DFT results

Crystal; Space group; Case; Method; Remark; Result
monoclinic Ge5Si6Sn3; Cm; -; SG4; -; density of states within about 0.4 eV of the Fermi level 0.107 states/eV per atom
rhombohedral Fe9Hf2Sc; R-3m; +3% equibiaxial strain in (0001); DFT (PBEsol); -; "density of states within about 0.4 eV of the Fermi level 1.023 states/eV per atom; spin polarisation near the Fermi level -5.53 %; largest spin moment on one atom 2.011 μB; mean in-plane stress, positive in tension 7.564 GPa"
monoclinic CuMoO4; C2/c; -; vdW-DF; -; "density of states within about 0.4 eV of the Fermi level 0.446 states/eV per atom; spin polarisation near the Fermi level -29.71 %; largest spin moment on one atom 0.497 μB"
Pt4S5Te3; Pm; -; r2SCAN+D3(BJ); -; density of states within about 0.4 eV of the Fermi level 0.239 states/eV per atom
orthorhombic CPb2Si11; Imm2; -; GFN1-xTB (tight binding); -; density of states within about 0.4 eV of the Fermi level 0.217 states/eV per atom
orthorhombic AuCu2GeTe4; Fmm2; -; DFT-LDA; -; density of states within about 0.4 eV of the Fermi level 0.441 states/eV per atom
YSn3; I4/mmm; -; optB88-vdW; -; density of states within about 0.4 eV of the Fermi level 0.466 states/eV per atom
tetragonal MnPd2Pt9; P4/mmm; -; HSE03; -; "density of states within about 0.4 eV of the Fermi level 0.689 states/eV per atom; spin polarisation near the Fermi level -26.10 %; largest spin moment on one atom 4.354 μB"
tetragonal Cd2CuV; P4/mmm; -; TM; -; "density of states within about 0.4 eV of the Fermi level 0.644 states/eV per atom; largest spin moment on one atom 2.375 μB"
orthorhombic CdPrSe3Tl; Cmcm; same cell size and shape as CsPrCdSe3; DFT (PBEsol); -; "density of states within about 0.4 eV of the Fermi level 0.933 states/eV per atom; spin polarisation near the Fermi level 99.99 %; largest spin moment on one atom 2.041 μB"
Zr4MoGa; P4/mcc; -; DFT-LDA; -; density of states within about 0.4 eV of the Fermi level 1.087 states/eV per atom
rhombohedral Ni7W6; R-3m; +1% equibiaxial strain in (0001); WC; -; density of states within about 0.4 eV of the Fermi level 1.105 states/eV per atom
orthorhombic Al2AsGa2N2P; Amm2; Amm2 configuration, 50% heteroatomic pairs; DFT-LDA; -; density of states within about 0.4 eV of the Fermi level 0.098 states/eV per atom
hexagonal Mo3S8V; P-6m2; +1.5% (0001) biaxial strain, out-of-plane dimension fixed; vdW-DF2; -; "density of states within about 0.4 eV of the Fermi level 0.161 states/eV per atom; spin polarisation near the Fermi level -16.18 %; largest spin moment on one atom 1.120 μB; energy relative to the unstrained cell 5.931 meV/atom; mean in-plane stress, positive in tension 3.037 GPa"
SrMn7O12; Im-3; -3% biaxial strain in the (001) plane; DFT-LDA; -; "density of states within about 0.4 eV of the Fermi level 0.473 states/eV per atom; spin polarisation near the Fermi level -22.97 %; largest spin moment on one atom 3.768 μB"
monoclinic Ag7Al2AuSb; Cm; -; rMS-RPBEl; -; density of states within about 0.4 eV of the Fermi level 0.290 states/eV per atom
trigonal N4TaTi7; P3m1; -; DFT-LDA; -; density of states within about 0.4 eV of the Fermi level 0.745 states/eV per atom
monoclinic CGe6Si6Ta; Cm; -; r2SCAN meta-GGA; -; density of states within about 0.4 eV of the Fermi level 0.288 states/eV per atom
MnRuSi; Cm; -; DFT (PBEsol); -; "density of states within about 0.4 eV of the Fermi level 0.429 states/eV per atom; largest spin moment on one atom 2.351 μB"
tetragonal Ba4GaSn8TlZn6; I-42m; -; r2SCAN+SOC; -; density of states within about 0.4 eV of the Fermi level 0.257 states/eV per atom
tetragonal Au7Fe; I4/mmm; -; BEEF-vdW; -; "density of states within about 0.4 eV of the Fermi level 0.639 states/eV per atom; largest spin moment on one atom 3.000 μB"
orthorhombic NiSiTi; -; +2% uniaxial deformation along [100], cell otherwise fixed; r2SCAN meta-GGA; -; "density of states within about 0.4 eV of the Fermi level 0.487 states/eV per atom; energy relative to the unstrained cell 4.495 meV/atom; uniaxial stress, positive in tension 5.845 GPa"
cubic OV; F-43m; -; DFT-LDA; not the ground state; "density of states within about 0.4 eV of the Fermi level 1.036 states/eV per atom; spin polarisation near the Fermi level 54.73 %; largest spin moment on one atom 1.520 μB"
triclinic Cu2HgSe2SnTe2; P1; P1 configuration, 50% heteroatomic pairs; r2SCAN meta-GGA; -; "density of states within about 0.4 eV of the Fermi level 0.259 states/eV per atom; energy relative to the C2 order 44.94 meV/atom"
tetragonal CoCuO4; I4_1md; -; DFT-LDA; -; "density of states within about 0.4 eV of the Fermi level 0.770 states/eV per atom; spin polarisation near the Fermi level -13.03 %; largest spin moment on one atom 0.892 μB"
Ba3Bi2O7; I4/mmm; +3% biaxial strain in the (001) plane; WC; -; density of states within about 0.4 eV of the Fermi level 0.157 states/eV per atom
tetragonal Ge3Mo5; I4/mcm; uniaxial strain ε = -1.5% along [110]; r2SCAN meta-GGA; -; "density of states within about 0.4 eV of the Fermi level 0.638 states/eV per atom; energy relative to the unstrained cell 3.463 meV/atom; uniaxial stress, positive in tension -4.955 GPa"
tetragonal ClCrMoS4; P4/nmm; -; rVV10; -; "density of states within about 0.4 eV of the Fermi level 0.363 states/eV per atom; shear modulus (Hill average) 15.66 GPa; Young's modulus (Hill average) 40.91 GPa; largest spin moment on one atom 2.589 μB; Poisson's ratio (Hill average) 0.306"
hexagonal CuPdSr4Zn2; P-6; -; HSE06 hybrid DFT; doubtful; density of states within about 0.4 eV of the Fermi level 0.602 states/eV per atom
orthorhombic Al5Cu6Ta; Cmmm; +2.4% equibiaxial strain in (001); vdW-DF-cx; -; density of states within about 0.4 eV of the Fermi level 0.402 states/eV per atom
PtPd3Fe4; I4/mmm; spins alternating (100) planes; DFT (PBEsol); -; "density of states within about 0.4 eV of the Fermi level 1.689 states/eV per atom; largest spin moment on one atom 2.720 μB; energy relative to the ferromagnetic start 290.4 meV per Fe atom"
rhombohedral Ni6Ti7; R-3m; -0.75% equibiaxial strain in (0001); HSE06 hybrid DFT; -; "density of states within about 0.4 eV of the Fermi level 0.823 states/eV per atom; energy relative to the unstrained cell 1.473 meV/atom; mean in-plane stress, positive in tension -2.407 GPa"